{"compound": "Ti4CuAl11", "space_group": "I4/mmm", "system": "(111) surface", "method": "r2SCAN", "work function Φ [eV]": 4.5}
{"compound": "tetragonal Ga3RbF8", "space_group": "P4/nmm, tetragonal", "method": "r2SCAN+rVV10", "computed E_gap [eV]": 4.0}